DFT results

Formula, Case, Functional, Remark, Result
otherwise hydrogen-covered silicon (001)-(2×1) surface with SB steps in the nonrebonded configuration, "reaction Br* + H* → HBr(g) (recombinative desorption) at two neighbouring atoms of a step's edge (Ge-Br and Ge-H), 4.73 nm² cell", r²SCAN+rVV10, the saddle may be that of another motion, zero-point correction to the activation barrier -0.07 eV
"α-phase Al2O3(0001) surface after hydroxylation, with an areal density of bridging OH of 15.3 nm⁻²", "reaction O-H* + Al(OiPr)3 → O-Al(OiPr)2* + iPrOH (first ligand exchange), 1.37 nm² cell", r²SCAN+rVV10, -, zero-point correction to the activation barrier (from the adsorbed state) -0.12 eV; zero-point correction to the transition-state energy (relative to the separated reactants) -0.12 eV; zero-point correction to the adsorption energy before reaction 0.00 eV
clean GaAs(001)-c(4×4)β, "reaction H2(g) → H* + H* (dissociative adsorption) at the two atoms of one dimer (bare As and bare As), the dimer is the middle one of its block, 1.28 nm² cell", r²SCAN+rVV10, -, zero-point correction to the activation barrier (from the adsorbed state) -0.03 eV; zero-point correction to the transition-state energy (relative to the separated reactants) 0.02 eV; zero-point correction to the adsorption energy before reaction 0.05 eV
otherwise H-covered Si(110), "reaction GeH3CH3(g) → GeH2CH3* + H* (dissociative adsorption) at two bonded surface atoms (bare Si and bare Si), 1.25 nm² cell", r²SCAN+rVV10, -, zero-point correction to the activation barrier (from the adsorbed state) -0.02 eV; zero-point correction to the transition-state energy (relative to the separated reactants) 0.01 eV; zero-point correction to the adsorption energy before reaction 0.03 eV; zero-point correction to the reaction energy (from the separated reactants to the product) 0.07 eV
α-cristobalite SiO2(101) with 4.9 single silanols per nm², "reaction O-SiH(NMe2)2* + NH3 → O-SiH(NH2)(NMe2)* + HNMe2 (co-reactant's ligand exchange; following O-H* + SiH(NMe2)3 → O-SiH(NMe2)2* + HNMe2; the grafted Si is bonded to one O of the surface), 1.63 nm² cell", r²SCAN+rVV10, the saddle covers only a later part of the step; the saddle may be that of another motion, zero-point correction to the activation barrier (from the adsorbed state) -0.01 eV; zero-point correction to the transition-state energy (relative to the separated reactants) 0.10 eV
"bilayer-stepped 4H-SiC(0001), otherwise H-saturated", "reaction SiF4(g) → SiF3* + F* (dissociative adsorption) at two neighbouring atoms of a step's edge (bare C and bare C), 2.62 nm² cell", r²SCAN+rVV10, -, zero-point correction to the activation barrier (from the adsorbed state) -0.03 eV; zero-point correction to the transition-state energy (relative to the separated reactants) -0.02 eV; zero-point correction to the adsorption energy before reaction 0.01 eV; zero-point correction to the reaction energy (from the separated reactants to the product) 0.05 eV
clean Rh(111), "reaction SiH2Cl* → SiH2* + Cl* (further dissociation; following SiH2Cl2 → SiH2Cl* + Cl*; the grafted Si is bonded to three Rh of the surface), 0.99 nm² cell", r²SCAN+rVV10, r2SCAN+rVV10's magnetism here may be an artefact, zero-point correction to the activation barrier (from the start of the path) -0.02 eV; zero-point correction to the reaction energy -0.02 eV
chlorine-passivated germanium (111) surface, "reaction SiCl2(g) + Cl* → SiCl3* (insertion in a surface bond) at a surface Ge atom, 1.25 nm² cell", r²SCAN+rVV10, -, zero-point correction to the activation barrier (from the adsorbed state) 0.01 eV; zero-point correction to the transition-state energy (relative to the separated reactants) 0.03 eV; zero-point correction to the adsorption energy before reaction 0.01 eV; zero-point correction to the reaction energy (from the separated reactants to the product) 0.07 eV